First-principles data

[DFT (PBE)] tantalum niobium carbide (Ta2NbC3) in #71, neutral Nb-site vacancy (V_Nb), 30-atom supercell, referenced to the pure elements: defect formation enthalpy ΔHf = 3.77 eV
[SevenNet-0 (machine-learned potential)] hafnium cobalt germanide (Hf4Co7Ge6) in #229, Al substitutional on Co (Al_Co) (6-fold site), sublattice concentration 1/14: ΔE_sub = -0.03 eV
[DFT (PBE)] indium gallium aluminum nitride (In2GaAlN4) in #82: length of lattice vector a = 4.782 Å, c-axis lattice parameter = 9.374 Å, calculated density = 5.925 g cm⁻³, average nearest-neighbor distance = 1.988 Å, average nearest-neighbor distance around Al (CN = 4) = 1.913 Å
[DFT (PBEsol)] molybdenum tetraphosphide in #15, (001) surface, film 10.8 angstroms in thickness: electron work function = 4.89 eV